[r²SCAN] Rb₂Zn₂Sb₂I (001) surface (space group No. 139): work function Φ = 5.29 eV
[r²SCAN] MgGe₃P₂ (100) surface (space group No. 119): work function Φ = 4.82 eV
[r²SCAN] β-molybdenum disilicide (11-21) surface: work function Φ = 4.46 eV; vs experimental value: MoSi2 (I4/mmm): work function = 4.73 eV
[r²SCAN] YMoN₂ (103) surface (space group No. 62): work function Φ = 3.77 eV
[r²SCAN] CsZn₂Sb₂ (001) surface (space group No. 139): work function Φ = 1.30 eV
[r²SCAN] SrIr₂As₂ (116) surface (space group No. 139): work function Φ = 3.52 eV
[r²SCAN] SrAu4Zn (space group P-6m2), (11-20) surface: work function Φ = 4.21 eV
[r²SCAN] SiO2 (space group P212121), (010) surface: work function Φ = 7.01 eV; vs experimental value: SiO2 (phase not stated): work function = 5 eV